Computed values

compound, symmetry, system, functional, remark, result
Hf3Co3Ga, Cmcm, "Si substituting for Ga, 1 in 6", WC, doubtful: it includes the strain energy of another functional's geometry, substitution energy -0.64 eV
Sc₄SnBiN₂, P-6m2, -, r2SCAN+D3(BJ), -, calculated band gap 0.00 eV